Calculated properties

the gas-phase abstraction WH2Cp2 + CH3 → WHCp2 + CH4 | transition-state theory with Eckart tunneling on PBE0-D3(BJ)//ωB97X-D3(BJ) (remark: not checked against measurements; strong spin-orbit coupling is left out) | log10 rate constant (cm3 molecule-1 s-1, 100 °C, high-P limit): -12.7 | log10 rate constant (cm3 molecule-1 s-1, 200 °C, high-P limit): -12.6 | log10 rate constant (cm3 molecule-1 s-1, 300 °C, high-P limit): -12.4 | log10 rate constant (cm3 molecule-1 s-1, 400 °C, high-P limit): -12.3
gas-phase reaction Hf(N(CH3)2)4 + Si(NH2)4 → Hf(NHSi(NH2)3)(N(CH3)2)3 + HN(CH3)2, second reactant: a molecular model of an amino group; surface modeled: silicon nitride | transition-state theory with Eckart tunneling on PW6B95-D3(BJ)//ωB97X-D3(BJ) (remark: not checked against measurements; another of the model's groups binds in the highest saddle, which may lie too low; overstated, as the saddle lies below the reactants) | log10 rate constant (cm3 molecule-1 s-1, 100 °C, high-P limit): -13.3 | log10 rate constant (cm3 molecule-1 s-1, 200 °C, high-P limit): -14.0 | log10 rate constant (cm3 molecule-1 s-1, 300 °C, high-P limit): -14.4 | log10 rate constant (cm3 molecule-1 s-1, 400 °C, high-P limit): -14.6
TiF<sub>4</sub> + HI → TiF<sub>3</sub>I + HF (gas-phase protonolysis) | transition-state theory with Eckart tunneling on PW6B95-D3(BJ)//ωB97X-D3(BJ) (remark: the same calculation in ωB97M-V missed its lab check on rates) | log10 rate constant (cm3 molecule-1 s-1, 100 °C, high-P limit): -22.1 | log10 rate constant (cm3 molecule-1 s-1, 200 °C, high-P limit): -20.1 | log10 rate constant (cm3 molecule-1 s-1, 300 °C, high-P limit): -18.8 | log10 rate constant (cm3 molecule-1 s-1, 400 °C, high-P limit): -17.8
the gas-phase ligand exchange NiCp2 + Al(CH3)3 → Ni(CH3)Cp + Al(CH3)2Cp | transition-state theory with Eckart tunneling on PW6B95-D3(BJ)//ωB97X-D3(BJ) (remark: not checked against measurements; one step's saddle wasn't found in DFT) | log10 rate constant (cm3 molecule-1 s-1, 100 °C, high-P limit): -22.4 | log10 rate constant (cm3 molecule-1 s-1, 200 °C, high-P limit): -19.2 | log10 rate constant (cm3 molecule-1 s-1, 300 °C, high-P limit): -17.7 | log10 rate constant (cm3 molecule-1 s-1, 400 °C, high-P limit): -17.1
vapor-phase HCl addition to WO<sub>2</sub>Cl<sub>2</sub> producing WO(OH)Cl<sub>3</sub> | transition-state theory with Eckart tunneling on CCSD(T)//ωB97X-D3(BJ) (remark: not checked against measurements; part of the path wasn't followed, so the barrier may be higher; may be far slower at low pressure; its basis overbinds saddles with such heavy atoms, so the barrier is probably too low) | log10 rate constant (cm3 molecule-1 s-1, 100 °C, high-P limit): -19.6 | log10 rate constant (cm3 molecule-1 s-1, 200 °C, high-P limit): -18.3 | log10 rate constant (cm3 molecule-1 s-1, 300 °C, high-P limit): -17.4 | log10 rate constant (cm3 molecule-1 s-1, 400 °C, high-P limit): -16.8
the gas-phase reaction CoCp2 + Si(OH)(NH2)3 → Co(OSi(NH2)3)Cp + CpH, second reactant: a molecular model of a silanol on nitride; surface modeled: silicon nitride | transition-state theory with Eckart tunneling on r²SCAN-D4//ωB97X-D3(BJ) (remark: not checked against measurements; another of the model's groups binds in the highest saddle, which may lie too low; needs a change of spin, so may be far slower) | log10 of the second-order rate constant (cm^3 molecule^-1 s^-1) for the S = 3/2 pathway at 100 °C in the infinite-pressure limit: -25.7 | log10 of the second-order rate constant (cm^3 molecule^-1 s^-1) for the S = 3/2 pathway at 200 °C in the infinite-pressure limit: -23.4 | log10 of the second-order rate constant (cm^3 molecule^-1 s^-1) for the S = 3/2 pathway at 300 °C in the infinite-pressure limit: -21.9 | log10 of the second-order rate constant (cm^3 molecule^-1 s^-1) for the S = 3/2 pathway at 400 °C in the infinite-pressure limit: -20.9
homogeneous gas reaction in which RhCl(CO)<sub>2</sub> oxidatively adds CH<sub>3</sub>OH to afford RhH(CH<sub>3</sub>O)Cl(CO)<sub>2</sub> | transition-state theory with Eckart tunneling on PBE0-D3(BJ)//ωB97X-D3(BJ) (remark: the same calculation in ωB97M-V missed its lab check on rates; may be far slower at low pressure) | log10 rate constant (cm3 molecule-1 s-1, 100 °C, high-P limit): -25.4 | log10 rate constant (cm3 molecule-1 s-1, 200 °C, high-P limit): -23.1 | log10 rate constant (cm3 molecule-1 s-1, 300 °C, high-P limit): -21.6 | log10 rate constant (cm3 molecule-1 s-1, 400 °C, high-P limit): -20.5
gas-phase reaction MoH2Cp2 + Si(NH2)4 → MoH(NH2)Cp2 + SiH(NH2)3, second reactant: a molecular model of an amino group; surface modeled: silicon nitride | transition-state theory with Eckart tunneling on PBE0-D3(BJ)//ωB97X-D3(BJ) (remark: not checked against measurements) | log10 rate constant (cm3 molecule-1 s-1, 100 °C, high-P limit): -46.2 | log10 rate constant (cm3 molecule-1 s-1, 200 °C, high-P limit): -39.8 | log10 rate constant (cm3 molecule-1 s-1, 300 °C, high-P limit): -35.6 | log10 rate constant (cm3 molecule-1 s-1, 400 °C, high-P limit): -32.6